{"compound": "TlAlSe2", "space_group": "C2/c", "method": "r2SCAN+rVV10", "nearest-neighbour Al–Se distance [Å]": 2.38, "nearest-neighbour Tl–Se distance [Å]": 3.31}
{"compound": "Cs2Ag2BaCl6", "space_group": "C2/m", "method": "r2SCAN+rVV10", "nearest-neighbour Ag–Cl distance [Å]": 2.44, "nearest-neighbour Ba–Cl distance [Å]": 3.01, "nearest-neighbour Cs–Cl distance [Å]": 3.44}
{"compound": "C10H12Br8MnN6", "space_group": "P-1", "method": "r2SCAN+rVV10", "nearest-neighbour Mn–Br distance [Å]": 2.48}
{"compound": "Cs2Zn4V4O15", "space_group": "C2/c", "method": "r²SCAN", "nearest-neighbour V–O distance [Å]": 1.62, "nearest-neighbour Zn–O distance [Å]": 1.90, "nearest-neighbour Cs–O distance [Å]": 3.03}
{"compound": "Sc2MgSn2", "space_group": "P4/mbm", "method": "r²SCAN", "d_NN(Sn–Sn) [Å]": 2.81, "nearest-neighbour Mg–Sn distance [Å]": 2.90, "nearest-neighbour Sc–Sn distance [Å]": 2.93}
{"compound": "Ca3Au4Ge4", "space_group": "Immm", "method": "r²SCAN", "d_NN(Ge–Ge) [Å]": 2.43, "nearest-neighbour Au–Ge distance [Å]": 2.50, "nearest-neighbour Ca–Au distance [Å]": 3.21, "nearest-neighbour Ca–Ge distance [Å]": 3.25}
{"compound": "Ba5Sr2Ca5", "space_group": "C2/m", "method": "r²SCAN", "d_NN(Ca–Ca) [Å]": 3.93, "nearest-neighbour Ba–Ca distance [Å]": 4.03, "d_NN(Ba–Ba) [Å]": 4.07, "nearest-neighbour Sr–Ca distance [Å]": 4.07}
{"compound": "C10H8N6", "space_group": "P21/c", "method": "r2SCAN+rVV10", "nearest-neighbour C–H distance [Å]": 1.08, "nearest-neighbour C–N distance [Å]": 1.15}
{"compound": "BaVO(H2PO4)(PO4)·H2O", "space_group": "P2_1/c", "method": "r2SCAN+U", "nearest-neighbour H–O distance [Å]": 0.98, "nearest-neighbour P–O distance [Å]": 1.51, "nearest-neighbour V–O distance [Å]": 1.61, "nearest-neighbour Ba–O distance [Å]": 2.76}
{"compound": "Pt6CuAl", "space_group": "P4/mmm", "method": "r²SCAN", "nearest-neighbour Pt–Al distance [Å]": 2.74, "nearest-neighbour Pt–Cu distance [Å]": 2.74, "d_NN(Pt–Pt) [Å]": 2.74}
{"compound": "Rb2PaMoO6", "space_group": "I4/mmm", "method": "r²SCAN", "nearest-neighbour Mo–O distance [Å]": 1.88, "nearest-neighbour Pa–O distance [Å]": 2.13, "nearest-neighbour Rb–O distance [Å]": 2.97}
{"compound": "C17H13ClFNO3", "space_group": "P-1", "method": "r2SCAN+rVV10", "nearest-neighbour C–H distance [Å]": 1.07, "d_NN(C–C) [Å]": 1.20, "nearest-neighbour C–O distance [Å]": 1.21, "nearest-neighbour C–F distance [Å]": 1.35, "nearest-neighbour C–N distance [Å]": 1.41, "nearest-neighbour C–Cl distance [Å]": 1.73}
{"compound": "HfCo4Au", "space_group": "F-43m", "method": "r²SCAN", "d_NN(Co–Co) [Å]": 2.40, "nearest-neighbour Co–Au distance [Å]": 2.83, "nearest-neighbour Hf–Co distance [Å]": 2.83}
{"compound": "ScPtSi", "space_group": "P-6m2", "method": "r²SCAN", "nearest-neighbour Pt–Si distance [Å]": 2.45, "nearest-neighbour Sc–Si distance [Å]": 2.80, "nearest-neighbour Sc–Pt distance [Å]": 2.89}
{"compound": "KTl2PbCl5", "space_group": "Cmc2_1", "method": "r2SCAN+rVV10", "nearest-neighbour Pb–Cl distance [Å]": 2.83, "nearest-neighbour K–Cl distance [Å]": 2.94, "nearest-neighbour Tl–Cl distance [Å]": 3.05}
{"compound": "In3Ga2Bi4", "space_group": "C2/m", "method": "r2SCAN+rVV10", "nearest-neighbour Ga–Bi distance [Å]": 2.87, "nearest-neighbour In–Bi distance [Å]": 3.08, "nearest-neighbour In–Ga distance [Å]": 3.16}